Task: estimate the r²SCAN+rVV10 result for the reaction Hf(OtBu)4 → Hf(OtBu)3* + OtBu* (Hf(OtBu)4 = tetrakis(tert-butoxo)hafnium) at a full inhibitor layer of butanethiol (bound by BuSH → C4H9* + S* + ½ H2; 2.7 per nm²), less one molecule per cell, on clean W(110) (in-plane cell area 1.48 nm²) (remark: not checked against measurements; the inhibitors move aside, over an unknown barrier).
Answer: reaction energy (from the separated reactants to the adsorbed products) -0.44 eV

Task: estimate the HSE06-D3(BJ)//r²SCAN+rVV10 result for the reaction O-H* + Hf(MeCp)2Me(OMe) → O-Hf(MeCp)2Me* + MeOH (Hf(MeCp)2Me(OMe) = methoxo(methyl)bis(methylcyclopentadienyl)hafnium) at a full inhibitor layer of acetic acid (bound by AcOH + OH* → C2H3O2* + H2O; 6.7 per nm²), less one molecule per cell, on amorphous HfO₂ with 6.7 OH/nm² (in-plane cell area 1.19 nm²) (remark: not checked against measurements; a surface atom is drawn up, over an unknown barrier; one patch of a glass that a learned potential made).
Answer: reaction energy (from the separated reactants to the adsorbed products) 0.28 eV

Q: What does r²SCAN+rVV10 give for the reaction Ta(NtBu)(NMe2)3 → TaC10H27N4* (in which the surface's N-Si bond parts; Ta(NtBu)(NMe2)3 = (tert-butylimido)tris(dimethylamido)tantalum) on a-Si₃N₄ surface bearing 4.3 NH₂ groups and 4.3 NH groups per nm² (in-plane cell area 1.16 nm²) (remark: not checked against measurements; its edge-sharing tetrahedra may be unusually reactive; one patch of a glass that a learned potential made; other bonds change too; the slab has a lower form)?
A: The reaction energy (from the separated reactants to the adsorbed products) is -1.62 eV.

Task: estimate the rev-vdW-DF2 result for the fragmentation of surface-bound SiFCH₃ into surface-bound CH₃ and SiF on the Si-terminated (021) plane of C49-type TiSi₂ (a shortest, b longest) (remark: not checked against measurements).
Answer: reaction energy (each species adsorbed separately) -0.43 eV

Q: What does rev-vdW-DF2 give for CH₃NH* → CH₂NH* + H* on Al/Ir-terminated IrAl(110) (remark: not checked against measurements)?
A: The reaction energy (each species adsorbed separately) is -0.26 eV.

Q: What does rev-vdW-DF2 give for N₂H₄(ads) → NH₂NH(ads) + H(ads) on Rh(111) at a Cl precoverage of 4.0 nm⁻² (slab cell with a surface area of 1.01 nm²) (remark: not checked against measurements)?
A: The reaction energy (each species adsorbed separately) is 0.04 eV.

Task: estimate the RPBE//rev-vdW-DF2 result for *Al(CH₃)₃Cl + *CoCl → *Al(CH₃)₂Cl + *Co(CH₃)Cl on the mixed Al/Co-terminated CoAl(110) surface (remark: this method puts whole depositions too far uphill; the program warned about an electronic state).
Answer: reaction energy (each species adsorbed separately) -0.03 eV

Task: estimate the RPBE//rev-vdW-DF2 result for the splitting of adsorbed MoCl into molybdenum and chlorine adatoms on the (110) face of molybdenum already covered with 6.2 iodine atoms per square nanometer (slab cell with a surface area of 1.12 nm²) (remark: this method puts whole depositions too far uphill).
Answer: reaction energy (each species adsorbed separately) -0.11 eV

Q: What does rev-vdW-DF2 give for the reaction CH2CO* → CH2* + CO* on Ru(10-11) (remark: not checked against measurements)?
A: The reaction energy (each species adsorbed separately) is -0.52 eV.

Q: What does RPBE//rev-vdW-DF2 give for Si₃H₈* dissociation into SiH₃SiHSiH₃* and H* on the Si-terminated (112) surface of tetragonal MoSi₂ with 12.1 preadsorbed O atoms per nm² (slab cell with a surface area of 1.24 nm²) (remark: not checked against measurements; the surface itself rearranges; the layer has a lower arrangement that the search missed; may include a further rebuilding of the surface)?
A: The reaction energy (each species adsorbed separately) is -0.08 eV.

Q: What does rev-vdW-DF2 give for the Al(C₂H₅)₃F* fragmentation step giving Al(C₂H₅)₂F* + C₂H₅* on a RhAl(110) slab with an Al/Rh mixed termination (remark: this method puts whole depositions too far uphill; a bond is so stretched that an adsorbate may be little more than its pieces)?
A: The reaction energy (each species adsorbed separately) is -0.44 eV.

Task: estimate the r²SCAN on r²SCAN+rVV10 geometries result for the reaction Si-H + H2 → Si-H + H2 of one molecule with one Si-H bond in hydrogenated amorphous silicon, with 10% H (modelled as H12Si108) (at one 1.5 Å bond picked for a low transition state, with the attacked Si bonded to 1 H and 3 Si, and the leaving H to 1 Si) (remark: the same calculation in r2SCAN+rVV10 missed its lab check on reaction energies; a learned potential made the glass; some cells of the glass have a lower form; an exchange, so it measures only a rearrangement of the glass).
Answer: reaction energy (from the free gas and the empty glass, with the by-product removed to the gas, negative if favourable) 0.00 eV

Q: What does rev-vdW-DF2 give for the dissociation of adsorbed CH₂CHCH₂ into adsorbed CH₂CCH₂ and H on Ir(111) (remark: not checked against measurements)?
A: The reaction energy (each species adsorbed separately) is -0.05 eV.

Q: What does HSE06-D3(BJ)//r²SCAN+rVV10 give for the reaction SiHCl3(g) → SiCl3* + H* (dissociative adsorption) at neighbouring atoms of two dimers in one row (bare Ge and bare Ge) on clean Si(001)-2×1 (2.36 nm² cell) (remark: not checked against measurements; a state with two lone dangling bonds may have a lower, spin-polarized form)?
A: The reaction energy (from the separated reactants to the product) is -1.88 eV.

Task: estimate the RPBE//rev-vdW-DF2 result for the SiF₂CH₃* fragmentation step giving CH₃* + SiF₂* on a NiSi(111) slab with an Ni/Si mixed termination (remark: not checked against measurements).
Answer: reaction energy (each species adsorbed separately) -0.32 eV

Task: estimate the r²SCAN+rVV10//rev-vdW-DF2 result for the reaction Ni(cyclo[CCHCHCHCH])(NO)* → Ni(NO)* + cyclo[CCHCHCHCH]* on Ni-terminated δ-Ni2Si(100) (axes b < a < c) (remark: this method puts whole depositions too far uphill).
Answer: reaction energy (each species adsorbed separately) -0.05 eV

Q: What does optB88-vdW//rev-vdW-DF2 give for surface decomposition of SiClI* to SiI* + Cl* on the Si termination of tetragonal-phase WSi₂(112) (remark: not checked against measurements)?
A: The reaction energy (each species adsorbed separately) is -0.31 eV.

Q: What does optB88-vdW//r²SCAN+rVV10 give for the reaction [CH3O3S]* + Ru(tmm)(CO)3 → [CH3O3S]Ru(tmm)(CO)2* + CO (Ru(tmm)(CO)3 = tricarbonyl(trimethylenemethane)ruthenium) at a full inhibitor layer of methanesulfonic acid (bound by MeSO3H + OH* → CH3SO3* + H2O; 3.4 per nm²), less one molecule per cell, on amorphous SiO₂ with 4.1 OH/nm² (in-plane cell area 1.45 nm²) (remark: not checked against measurements; one patch of a glass that a learned potential made; the slab has a lower form)?
A: The reaction energy (from the separated reactants to the adsorbed products) is 0.56 eV and the reaction energy (from the separated reactants to the separated products) is 0.94 eV.

Q: What does rev-vdW-DF2 on r²SCAN+rVV10 geometries give for the reaction B-C + H2 → B-H + H-C of one molecule with one B-C bond in Si₂₈B₂₄N₅₄C₈H₁₀ model of amorphous SiBCN with 8 at.% hydrogen (single typical site: bond length 1.57 Å, B under attack with 2 N and 1 C neighbors, departing C with 2 B and 2 Si neighbors at 108°, 113° and 114° to the bond) (remark: the same calculation in r2SCAN+rVV10 missed its lab check on reaction energies; the glass is a bond-switching model; this glass's gap and easiest reactions may be those of defects)?
A: The reaction energy (from the free gas and the empty glass, negative if favourable) is 0.24 eV.

Q: What does optB88-vdW//rev-vdW-DF2 give for AlClF* → AlF* + Cl* on the Al-terminated Al₃Ti(110) surface (remark: this method puts whole depositions too far uphill)?
A: The reaction energy (each species adsorbed separately) is 0.47 eV.

Q: What does r²SCAN+rVV10 give for the reaction [C4H9S]* + MoCp2H2 → H* + [C4H9S]MoH(C5H5)2 (MoCp2H2 = bis(cyclopentadienyl)dihydridomolybdenum) at a full inhibitor layer of butanethiol (bound by BuSH → C4H9S* + ½ H2; 5.6 per nm²), less one molecule per cell, on bare TiN(100) slab (in-plane cell area 1.78 nm²) (remark: not checked against measurements; other bonds change too; the reference layer relaxed to a lower form)?
A: The reaction energy (from the separated reactants to the adsorbed products) is 1.05 eV and the reaction energy (from the separated reactants to the separated products) is 2.19 eV.

Task: estimate the ωB97M-V//r²SCAN+rVV10 result for the reaction O-H* + AlMe2(OiPr) → O-AlMe2* + iPrOH (AlMe2(OiPr) = isopropoxodimethylaluminium) at a full inhibitor layer of acetylacetone (enol) (bound by Hacac + OH* → C5H7O2* + H2O; 3.6 per nm²), less one molecule per cell, on amorphous Al₂O₃ with 7.2 OH/nm² (in-plane cell area 1.11 nm²) (remark: not checked against measurements; one patch of a glass that a learned potential made; the slab has a lower form).
Answer: reaction energy (from the separated reactants to the separated products) -1.12 eV

Q: What does RPBE//rev-vdW-DF2 give for the reaction Cu(iPr-amd)* → Cu(CH3CH(CH3)NC(CH3)NC(CH3)CH3)* + H* on Cu(111) (iPr-amd: N,N'-diisopropylacetamidinate) (remark: this method puts whole depositions too far uphill)?
A: The reaction energy (each species adsorbed separately) is -0.53 eV.

Q: What does RPBE//rev-vdW-DF2 give for CHOH* → COH* + H* on the Si-terminated NbSi₂(101̄2) surface (remark: not checked against measurements; the surface itself rearranges)?
A: The reaction energy (each species adsorbed separately) is -0.11 eV.